DFT results

Compound  Symmetry  Case  Method  Result  expt.
Ga2 Se1 Te1  P3m1  -  r²SCAN+D3(BJ)  cell length a 3.920 Å; unit cell dimension c 32.91 Å; mass density 5.246 g/cm^3; ⟨dNN⟩ 2.496 Å; shortest bond length from Ga to its first coordination sphere 2.416 Å; longest Ga bond length in the first coordination shell 2.624 Å  -
Au1 Bi1 H4  Cmmm  under 1 GPa pressure  rev-vdW-DF2  cell length a 6.607 Å; lattice parameter b 7.348 Å; unit cell dimension c 3.155 Å; mass density 8.889 g/cm^3; ⟨dNN⟩ 1.869 Å; shortest bond length from Au to its first coordination sphere 1.721 Å  -
Sc2InAlN4  P3m1  -  PBE  cell length a 3.467 Å; unit cell dimension c 10.70 Å; mass density 4.287 g/cm^3; ⟨dNN⟩ 2.040 Å  -
KTaO3  Pnma  -  r²SCAN  cell length a 5.194 Å; lattice parameter b 12.39 Å; unit cell dimension c 4.730 Å; mass density 5.847 g/cm^3; ⟨dNN⟩ 2.067 Å; shortest distance between tantalum and a neighbouring atom 1.922 Å  KTaO3 (cubic, Pm-3m): density 7.015 g/cm³ (single crystal)
Ni1 O4 Rb1 S1  P2₁  -  PBE+U  cell length a 4.937 Å; lattice parameter b 10.11 Å; unit cell dimension c 5.239 Å; cell angle beta (conventional cell) 115.0 deg  -
IrPd2Ni5Si8  Pm  +1.5% uniaxial strain along [100]  PBE  cell length a 5.402 Å; lattice parameter b 3.350 Å; unit cell dimension c 11.77 Å; mass density 7.195 g/cm^3; ⟨dNN⟩ 2.338 Å; shortest bond length from Ir to its first coordination sphere 2.399 Å  -
Ge1 Ni8 Si7  Pm  -  PBE  cell length a 5.233 Å; lattice parameter b 3.356 Å; unit cell dimension c 11.30 Å; mass density 6.180 g/cm^3; ⟨dNN⟩ 2.296 Å; cell angle beta (conventional cell) 90.04 deg  -
Br6 Mg1 Pb1 Sn1  P312  under 6 GPa pressure  PBEsol  cell length a 6.775 Å; unit cell dimension c 6.153 Å; mass density 5.632 g/cm^3; ⟨dNN⟩ 2.639 Å; shortest bond length from Pb to its first coordination sphere 2.899 Å; longest Pb bond length in the first coordination shell 2.899 Å  -